- InGaBP3 (P3m1): DFT (r2SCAN) hole mass (harmonic mean over directions) 0.240 m_e
- HfZrO4 (Pban): mBJ (remark: doubtful) hole mass (harmonic mean over directions) 1.596 m_e
- Ag8SO3 (F-43m): DFT-PBEsol hole mass (harmonic mean over directions) 0.443 m_e, highest zone-centre vibration of the computed cell 584.7 cm⁻¹
- Al2TeS, 2D form: DFT (LDA) hole mass (harmonic mean over directions) 0.213 m_e
- Zr2SnGeO8 (I-42m): DFT-PBEsol hole mass (harmonic mean over directions) 2.018 m_e
- ScIn2Al2GaN6 (Cm): SCAN hole mass (harmonic mean over directions) 0.951 m_e
- Cd3ZnTe3Se (Amm2): AM05 hole mass (harmonic mean over directions) 0.175 m_e, energy of mixing from Cd3ZnTe4 and Cd3ZnSe4 in the Amm2 structure 0.188 meV/atom
- MgAl2S4 (R-3m), 2D form, 2 layers: PBE+D3(BJ) hole mass (harmonic mean over directions) 0.671 m_e